r2SCAN meta-GGA gives Ni16GaSi31 [#160] a calculated density of 4.95 g/cm³, a ΔE vs. competing phases of 56 meV per atom, an E_coh per atom of 4.93 eV per atom and a total DOS at the Fermi energy of 0.26 per eV per atom.
r2SCAN meta-GGA predicts that MgGa2N2 [R-3m] has a calculated density of 5.48 g/cm³, a ΔE vs. competing phases of -1 meV per atom and an E_coh per atom of 4.05 eV per atom.